Simulation summary

* AlN:Sn (P63mc, [Sn] = 1.3×10²¹ cm⁻³, 2.78% of Al sites), periodic charge-neutral doping, pristine r2SCAN lattice constants, SOC not included: TASK on r2SCAN geometries (remark: not checked against measurements) mean energy of the minority-spin Sn p level in the conduction band (above the valence band edge) 6.55 eV, bottom of the minority-spin Sn p level in the conduction band (above the valence band edge) 6.30 eV, top of the minority-spin Sn p level in the conduction band (above the valence band edge) 6.77 eV, filling of the minority-spin Sn p level in the conduction band 0.0 %, share on Sn of the minority-spin Sn p level in the conduction band 30 %